Simulation summary

Crystal & Symmetry & System & Functional & Remark & Result \\
\hline
Ti3TaNb2GeSi2 & Amm2 & - & LAK & - & density of states within about 0.2 eV of the Fermi energy 0.702 states/eV per atom \\
Zr2Se3 & R-3 & - & DFT-r2SCAN & - & density of states within about 0.2 eV of the Fermi energy 0.422 states/eV per atom \\
In$_{2}$BiSe & R$\bar{3}$m & - & DFT (LDA) & doubtful & density of states within about 0.2 eV of the Fermi energy 0.375 states/eV per atom \\
W$_{2}$VS$_{3}$Se$_{3}$ & Cm & (100)-plane biaxial strain: +1.5% & mBEEF & - & density of states within about 0.2 eV of the Fermi energy 0.366 states/eV per atom \\
GdCoSn$_{2}$ & Cmmm & - & DFT-r2SCAN & - & density of states within about 0.2 eV of the Fermi energy 0.512 states/eV per atom; electron spin polarization in an energy window around E$_{F}$ 1.27 %; maximum site-projected spin moment 6.827 Bohr magnetons \\
CrNbZn4 & F-43m & - & vdW-DF & - & density of states within about 0.2 eV of the Fermi energy 0.379 states/eV per atom; electron spin polarization in an energy window around E$_{F}$ -83.32 %; maximum site-projected spin moment 2.495 Bohr magnetons \\
Sc$_{5}$C & R$\bar{3}$m & +3% shear, axes [11$\bar{2}$0] and [1$\bar{1}$00] & DFT-PBEsol & - & density of states within about 0.2 eV of the Fermi energy 1.362 states/eV per atom; strain energy E$_{s}$ 2.478 meV/atom; stress in shear 1.272 GPa \\
Nb$_{4}$GaC$_{2}$P & P$\bar{6}$m2 & external pressure of 4.5 GPa & DFT-PBEsol & - & density of states within about 0.2 eV of the Fermi energy 0.363 states/eV per atom \\
AgPd2Sn4 & R-3m & - & MS2 & doubtful & density of states within about 0.2 eV of the Fermi energy 0.353 states/eV per atom \\
Pd6SbTe2 & I4mm & -0.5% biaxial strain in the (001) plane & MS-PBEl & - & density of states within about 0.2 eV of the Fermi energy 0.537 states/eV per atom \\
Ta$_{5}$Mn$_{4}$Ni & P4/mmm & external pressure of 4 GPa & DFT (LDA) & - & density of states within about 0.2 eV of the Fermi energy 0.590 states/eV per atom \\
Y$_{3}$RuGa$_{3}$Ge$_{2}$ & P$\bar{6}$2m & - & DFT-PBEsol & - & density of states within about 0.2 eV of the Fermi energy 0.371 states/eV per atom; Voigt–Reuss–Hill shear modulus 61.71 GPa; E$_{VRH}$ 152.5 GPa; C$_{11}$ 150.9 GPa; C$_{12}$ 47.48 GPa; C$_{13}$ 74.13 GPa \\